PhSH adsorbed on hydroxylated anatase TiO2(001), with 4.7 terminal OH per nm², molecular adsorbate, areal density 0.78 nm⁻² | r²SCAN+rVV10 (remark: the real surface's reconstruction is left out) | shortest hydrogen bond donated by surface O-H groups, H···S distance: 2.19 Å | largest change in S–C bond distance upon adsorption: 0.013 Å
antiparallel bilayer ZrSe2 halfway between the AbC AcB and AbC BaC stackings, ε_xx = ε_yy = +2%, atomic planes listed from the bottom, A/B/C for anions and a/b/c for cations | HSE06-D3(BJ) on r²SCAN+rVV10 geometries (remark: not checked against measurements; sensitive to the layer spacing, which this method didn't relax) | E − E(AbC AcB): 23.73 meV per unit cell
hydrogen-passivated Ge(100)-2×1 surface with one hydrogen atom on each dimer atom, etch step (*Ge)2(*GeH)GeF + HF(g) + NH3(g) → (*Ge)2GeF2 + *GeH2 + NH3(g) (HF breaking the Ge-Ge dimer bond, with NH3 as the proton's relay), simulation cell of 1.28 nm² | RPBE//r²SCAN+rVV10 (remark: r2SCAN+rVV10 missed its lab check on barriers) | activation energy from the adsorbed state: 0.98 eV | ΔE_TS vs. isolated reactants: 0.48 eV | backward barrier from the surface-bound products: 0.55 eV | overall activation barrier including desorption (largest uphill energy difference from any state to a later one): 0.98 eV
the gas-phase reaction In(NMe2)2(OH) → In(NMe2)(OH) + NMe2 | ωB97M-V//PBE0-D3(BJ) (remark: not checked against measurements) | bond dissociation enthalpy, ΔH_298: 227.6 kJ/mol | ΔG_rxn at 298 K and 1 bar: 174 kJ/mol | ΔG_rxn at 500 K and 1 bar: 135 kJ/mol | ΔG_rxn at 700 K and 1 bar: 97 kJ/mol
gaseous Si(O)Me2⁻, doublet, anion of: dimethyloxosilicon | ωB97X-D3(BJ) | E_ZPE: 2.053 eV
bilayer of a-Al2O3 on top of a-SiO2, interstitial H (charge +1; 1.9 Å into the amorphous SiO2 from the interface; nearest its centre are H at 0.0 Å, O at 1.0 Å and O at 2.2 Å) in a stack | PBEsol on HSE06 geometries (remark: atoms' shifts narrowly missed their lab check; one small model of the interface) | defect-induced initial-state O 1s binding-energy shift for one atom 3.0 Å from the defect center (higher-valued of 2 site types at that distance): 0.77 eV | defect-induced initial-state ΔE_B(O 1s) for one atom at a distance of 3.1 Å from the defect center: 0.67 eV | defect-induced initial-state ΔE_B(Si 2p) for one atom at a distance of 3.1 Å from the defect center: 0.85 eV | defect-induced initial-state ΔE_B(O 1s) for one atom at a distance of 3.3 Å from the defect center: 0.10 eV | defect-induced initial-state ΔE_B(O 1s) for one atom at a distance of 3.4 Å from the defect center: 0.88 eV | defect-induced initial-state ΔE_B(Si 2p) for one atom at a distance of 3.5 Å from the defect center: 0.77 eV
Yb-substituted wurtzite GaN (8.33% cation-site substitution), stress-free, one Ga44Yb4N48 SQS, homogeneous ferroelectric reversal along the path through the layered-hexagonal nonpolar reference | DFT-r2SCAN (remark: the same calculation in r2SCAN+rVV10 missed its lab check; real films switch at far lower fields) | theoretical intrinsic coercivity from the steepest slope of the polarization-reversal path, forward: 35.3 MV/cm | ideal coercive field from the steepest point of the switching energy profile, backward: 35.3 MV/cm
the gas-phase reaction MoF5 + NH3 → MoF4(NH2) + HF | ωB97M-V//PBE0-D3(BJ) (remark: not checked against measurements; the reactants first form a complex; the barrier from the reactants' complex may be much higher) | ΔH^‡ at 298 K for one step, referenced to isolated reactants: -3.8 kJ/mol | one-step free-energy barrier at T = 298 K and p = 1 bar, measured from the isolated reactants: 45 kJ/mol | one-step free-energy barrier at T = 500 K and p = 1 bar, measured from the isolated reactants: 77 kJ/mol | one-step free-energy barrier at T = 700 K and p = 1 bar, measured from the isolated reactants: 109 kJ/mol
amorphous SiO2 with 4.1×10¹⁴ OH/cm², reaction O-SiPh(OMe)2* + H2O → O-SiPh(OH)(OMe)* + MeOH (co-reactant's ligand exchange; following O-H* + SiPh(OMe)3 → O-SiPh(OMe)2* + MeOH; the grafted Si is bonded to one O of the surface), A = 1.45 nm² per surface cell | RPBE//r²SCAN+rVV10 (remark: not checked against measurements; one patch of a glass that a learned potential made) | adsorption energy before reaction (negative if bound): -0.11 eV | net reaction energy including product desorption, from separated reactants to separated products: 0.17 eV | E(separated products, best site found) − E(separated reactants): -0.06 eV | reaction energy from separated reactants to adsorbed products, before desorption: 0.32 eV | E_des (product): -0.15 eV
amorphous InGaZnO4 quenched at 3 K/ps, O atom (bonded to 1 In, 1 Ga and 1 Zn at 1.87 to 2.12 Å), defect-free, melt-quenched sample 5 | HSE06 on r²SCAN geometries (remark: such values missed their lab check; a learned potential made the glass) | nuclear quadrupole coupling constant C_Q of ¹⁷O: 4.28 MHz
Al(CH2CHCH2)(C2H5)2(ads) → Al(C2H5)2(ads) + CH2CHCH2(ads) on mixed-terminated (Al/Ir) IrAl(110) | harmonic transition-state theory on RPBE//rev-vdW-DF2 | log₁₀ of the forward rate constant k_f (s⁻¹) at 200 °C: 8.6 | log₁₀ of the forward rate constant k_f (s⁻¹) at 300 °C: 9.5 | log₁₀ of the forward rate constant k_f (s⁻¹) at 400 °C: 10.0 | log10 of the reverse rate constant in s⁻¹ at 300 °C, per site at unit coverages: 3.4 | log10 of the reactive sticking coefficient at 300 °C: -1.4
hydrolytic Si–N scission by liquid H2O in a Si(NHSiH3)(NH2)2-NHSiH3 cluster representing silicon nitride, 3 additional explicit water molecules, pure water, associative mechanism | B3LYP-D4/C-PCM (remark: this method missed its lab check; ωB97M-V's Si-N barriers are far below those from measured etch rates) | ΔG at 25 °C from the lower to the upper of the two points defining the ωB97M-V barrier: 77.1 kJ/mol
clean TiN(100) surface with an adsorbed Mn_4 cluster, unreacted with the surface | r²SCAN+rVV10 (remark: this method missed its lab check) | energy of the heaped or upright form less the flat-lying form: 0.57 eV
beta-Ga2O3 (C2/m), interstitial F, charge -1, no free-carrier scattering, 1e20 defects/cm³ | r²SCAN + T-matrix and Boltzmann transport (remark: this method missed its lab check on dopants that give free carriers; the defect's scattering is probably a little low; the longest shear waves are probably too slow) | mean phonon-defect scattering rate τ⁻¹ at 1 THz from the force-constant perturbation V_K alone: 0.26 ns⁻¹
2 Ru(CO)4 (g) + 3 SiH3N(CH3)2 (g) → Ru2Si3 (s) + 3 CH3NCH2 (g) + 8 CO (g) + 6 H2 (g) | r²SCAN+rVV10//rev-vdW-DF2 (remark: this method missed its lab check, putting depositions too far uphill) | E_elec(products) − E_elec(reactants): 5.33 eV | reaction free energy ΔG(T = 200 °C, p_i = 1 bar for each gas): -2.98 eV | reaction free energy ΔG(T = 300 °C, p_i = 1 bar for each gas): -4.48 eV | reaction free energy ΔG(T = 400 °C, p_i = 1 bar for each gas): -5.99 eV
electron-impact ion-pair formation from gas-phase PH2 giving PH⁺ and H⁻ | PBE0-D3(BJ)//ωB97X-D3(BJ) (remark: not checked against measurements) | thermochemical onset at 0 K: 12.86 eV
MoO2Cl2 on Si(100)-(2×1) where every dimer carries one NH2 on one atom and one H on the other, the NH2 always on the same side of the row, molecular adsorbate, areal density 0.85 nm⁻² | r²SCAN+rVV10 (remark: at best metastable, as a reacted form is lower in r2SCAN+rVV10) | Bader charge on the adsorbate (net, positive for electron loss): -0.24 e | vacuum level shift upon adsorption: 1.16 eV
the transition state of the gas-phase addition MoO2Br2 + SiH4 → MoH(O)(SiH3O)Br2, singlet path | ωB97X-D3(BJ) | imaginary frequency magnitude: 369 cm-1 | molybdenum–silicon interatomic distance for the additional bond joining the reactants: 2.82 Å | MBO(Mo–Si) for the additional bond between reactants 1 and 2: 0.27 | net charge of the first reactant fragment from Hirshfeld population analysis: -0.07 e
gaseous WO2, name: tungsten dioxide | ωB97M-V//ωB97X-D3(BJ) (remark: spin-contaminated) | electronic energy of the triplet state with respect to the singlet state: 0.24 eV
freestanding HfO2 membrane with (112) faces and 3 cation layers, derived from the tetragonal P42/nmc polymorph, indices defined for lattice constants 3.6, 3.6, 5.2 Å, nothing adsorbed, not allowed to lower its symmetry | HSE06 on r²SCAN+rVV10 geometries (remark: not checked against measurements) | bulk energy of the parent phase with respect to monoclinic P21/c bulk: 154.7 meV per cation
reaction SiCl2CH2CHCH2(a) → SiClCH2CHCH2(a) + Cl(a) on δ-Ni2Si(100), Ni termination, b < a < c axis convention | optB88-vdW//rev-vdW-DF2 (remark: the same calculation in rev-vdW-DF2 missed its lab check) | forward barrier E_a,fwd, referenced to the adsorbed reactant: 0.29 eV
Sc/Ta co-substituted Pca2₁ ZrO2 (Sc on 3.12% of cation sites, Ta on 3.12% of cation sites), zero stress, one Zr30ScTaO64 SQS supercell, coherent switching path through the t-phase | DFT-PBEsol (remark: not checked against measurements) | polarization reversal barrier: 42.4 meV per formula unit | total energy change on polarization reversal with the dopant configuration frozen: -0.1 meV per formula unit | half the switched polarization along c: 54.5 μC/cm²
amorphous In-Zn oxide (In:Zn = 2:1), O vacancy holding one H (charge 0; as H on metal; the missing O was bonded to 3 In; nearest metals In at 1.7 Å, Zn at 2.4 Å, In at 2.5 Å, Zn at 2.5 Å and Zn at 3.2 Å) | HSE06 on r²SCAN geometries (remark: not checked against measurements; a learned potential made the glass; the structure isn't a minimum in HSE06; it may ionize in a larger cell; this form is never the stable one in HSE06) | RMS field spread σ_B of the whole In, Ga and H EPR hyperfine pattern about its center of gravity: 359.1 mT | standard deviation of the full EPR spectrum due to In, Ga and H hyperfine splittings excluding the largest-contributing nucleus: 15.0 mT | spin PR (fraction of the ~170-atom supercell): 0.034
dissociative electron attachment to gas-phase WCl4 yielding Cl⁻ and WCl3 | B2GP-PLYP-D3(BJ)//ωB97X-D3(BJ) (remark: not checked against measurements) | thermochemical onset at 0 K: 0.40 eV